First-principles data

Formula  Symmetry  Theory  Result  observed
CdI$_2$  P$\bar{3}$m1  PBE  mass per unit volume 4.80 g/cc; energy of cohesion 1.72 eV atom⁻¹  density = 5.67 g/cm³ (α (C6)), cohesive energy = 126 kcal/mol (CdI2 type)
MgFe$_2$Cu$_6$Ge$_4$  P6/mmm  r2SCAN  mass per unit volume 7.44 g/cc; energy of cohesion 3.71 eV atom⁻¹; N(E$_F$) 0.452 per eV per atom  -
Pb$_5$O$_2$F$_6$  Cm  PBE  mass per unit volume 6.30 g/cc; E$_{hull}$ (compound itself excluded from the hull) 54 meV atom⁻¹; energy of cohesion 4.08 eV atom⁻¹  -
K$_2$FeGaO$_4$  P1  r2SCAN+rVV10  mass per unit volume 3.67 g/cc; E$_{hull}$ (compound itself excluded from the hull) 11 meV atom⁻¹; energy of cohesion 4.60 eV atom⁻¹  -
CePdF$_6$  Fm$\bar{3}$m  r2SCAN  mass per unit volume 3.74 g/cc; E$_{hull}$ (compound itself excluded from the hull) 51 meV atom⁻¹; energy of cohesion 4.63 eV atom⁻¹  -
Cs$_3$Tl$_2$Pb  I4/mmm  PBE  mass per unit volume 5.26 g/cc; E$_{hull}$ (compound itself excluded from the hull) 28 meV atom⁻¹; energy of cohesion 1.66 eV atom⁻¹; N(E$_F$) 0.45 per eV per atom  -
NaLaB$_8$  Cmmm  PBE  mass per unit volume 3.83 g/cc; energy of cohesion 5.82 eV atom⁻¹; N(E$_F$) 0.11 per eV per atom  -
MnO  Pm$\bar{3}$n  r2SCAN+U  mass per unit volume 3.61 g/cc; E$_{hull}$ (compound itself excluded from the hull) 101 meV atom⁻¹  MnO (Fm-3m): density = 5.4 g/cm³ (298 K)
LiAlB$_4$  P6/mmm  PBE  mass per unit volume 2.46 g/cc; E$_{hull}$ (compound itself excluded from the hull) 66 meV atom⁻¹; energy of cohesion 5.13 eV atom⁻¹; N(E$_F$) 0.20 per eV per atom  -
Pb$_3$Br$_2$F$_4$  I4/mmm  r2SCAN  mass per unit volume 7.62 g/cc; E$_{hull}$ (compound itself excluded from the hull) 5 meV atom⁻¹; energy of cohesion 3.72 eV atom⁻¹  -
MnCo2PdN  P4/mmm  PBE  mass per unit volume 8.58 g/cc; E$_{hull}$ (compound itself excluded from the hull) 34 meV atom⁻¹; energy of cohesion 4.69 eV atom⁻¹; N(E$_F$) 0.86 per eV per atom  -
RbAgTe  P4/nmm  PBE  mass per unit volume 5.25 g/cc; E$_{hull}$ (compound itself excluded from the hull) 56 meV atom⁻¹; energy of cohesion 2.51 eV atom⁻¹  -
KPd$_4$P$_2$  Cmmm  r2SCAN+rVV10  mass per unit volume 6.73 g/cc; E$_{hull}$ (compound itself excluded from the hull) 61 meV atom⁻¹; energy of cohesion 4.16 eV atom⁻¹; N(E$_F$) 0.60 per eV per atom  -
CsFeO$_2$  I$\bar{4}$2d  PBE  mass per unit volume 4.90 g/cc; E$_{hull}$ (compound itself excluded from the hull) 8 meV atom⁻¹; energy of cohesion 4.46 eV atom⁻¹  -
IrTeBr  P3m1  r2SCAN+rVV10  mass per unit volume 8.70 g/cc; E$_{hull}$ (compound itself excluded from the hull) 35 meV atom⁻¹; energy of cohesion 4.17 eV atom⁻¹  -
KFe3O6  Cmcm  r2SCAN+U  mass per unit volume 3.48 g/cc; E$_{hull}$ (compound itself excluded from the hull) 101 meV atom⁻¹  -
Cs$_3$AgTe$_2$  Cmcm  PBE  mass per unit volume 4.47 g/cc; E$_{hull}$ (compound itself excluded from the hull) 62 meV atom⁻¹; energy of cohesion 2.35 eV atom⁻¹  -
V$_3$As$_4$O$_{15}$  Cm  r2SCAN+U  mass per unit volume 3.97 g/cc; E$_{hull}$ (compound itself excluded from the hull) 46 meV atom⁻¹  -
AuNbSe2  P63/mmc  r2SCAN  mass per unit volume 8.68 g/cc; energy of cohesion 4.42 eV atom⁻¹; N(E$_F$) 0.10 per eV per atom  -
TiSnS$_3$  Pnma  r2SCAN+rVV10  mass per unit volume 4.36 g/cc; E$_{hull}$ (compound itself excluded from the hull) 87 meV atom⁻¹; energy of cohesion 4.55 eV atom⁻¹; N(E$_F$) 0.13 per eV per atom  -
HfV$_2$  R$\bar{3}$m  PBE  mass per unit volume 9.52 g/cc; E$_{hull}$ (compound itself excluded from the hull) 20 meV atom⁻¹; energy of cohesion 5.71 eV atom⁻¹; N(E$_F$) 1.98 per eV per atom  HfV2 (Laves C15, Fd-3m): density = 9.3 g/cm³
Rb$_2$OsNbO$_6$  P6$_3$mc  r2SCAN  mass per unit volume 6.30 g/cc; energy of cohesion 5.34 eV atom⁻¹  -
Cu$_3$FeGeS$_5$  P1  r2SCAN  mass per unit volume 4.37 g/cc; E$_{hull}$ (compound itself excluded from the hull) 18 meV atom⁻¹; energy of cohesion 3.95 eV atom⁻¹  -
BaTiS$_2$  P2$_1$/m  r2SCAN  mass per unit volume 4.32 g/cc; E$_{hull}$ (compound itself excluded from the hull) 176 meV atom⁻¹; energy of cohesion 5.02 eV atom⁻¹; N(E$_F$) 0.33 per eV per atom  -
Cs$_2$SrCaBi$_2$  P2$_1$/m  r2SCAN  mass per unit volume 5.08 g/cc; E$_{hull}$ (compound itself excluded from the hull) 45 meV atom⁻¹; energy of cohesion 2.51 eV atom⁻¹  -
CrMn$_5$C$_2$  Pmn2$_1$  PBE  mass per unit volume 7.82 g/cc; E$_{hull}$ (compound itself excluded from the hull) 10 meV atom⁻¹; energy of cohesion 5.00 eV atom⁻¹; N(E$_F$) 0.84 per eV per atom  -
MoKrI$_3$  P$\bar{3}$1m  r2SCAN+rVV10  mass per unit volume 4.38 g/cc; E$_{hull}$ (compound itself excluded from the hull) 37 meV atom⁻¹; energy of cohesion 2.36 eV atom⁻¹  -
Li$_3$NbO$_4$  I$\bar{4}$2m  r2SCAN  mass per unit volume 3.26 g/cc; E$_{hull}$ (compound itself excluded from the hull) 47 meV atom⁻¹; energy of cohesion 5.40 eV atom⁻¹  -
LiVO$_2$(SO$_4$)  Pna2$_1$  r2SCAN+U  mass per unit volume 2.79 g/cc; E$_{hull}$ (compound itself excluded from the hull) 77 meV atom⁻¹  -
tetragonal Sr2FeSnO6  P4/mmm  r2SCAN  mass per unit volume 5.98 g/cc; E$_{hull}$ (compound itself excluded from the hull) 45 meV atom⁻¹; energy of cohesion 5.19 eV atom⁻¹; N(E$_F$) 0.03 per eV per atom  -
ThRuI  P$\bar{3}$m1  r2SCAN+rVV10  mass per unit volume 8.31 g/cc; E$_{hull}$ (compound itself excluded from the hull) 48 meV atom⁻¹; energy of cohesion 5.70 eV atom⁻¹; N(E$_F$) 0.49 per eV per atom  -
V5B2As  I4/mcm  r2SCAN  mass per unit volume 6.51 g/cc; E$_{hull}$ (compound itself excluded from the hull) -55 meV atom⁻¹; energy of cohesion 5.60 eV atom⁻¹; N(E$_F$) 0.33 per eV per atom  -